Computed values

r2SCAN meta-GGA run on Sr2Au6Sn (space group Fm-3m) finished: N(EF) with SOC = 0.40 per eV per atom
r2SCAN meta-GGA run on NaYbMnS₃ (space group P2₁/m, no. 11) finished: N(EF) with SOC = 0.88 per eV per atom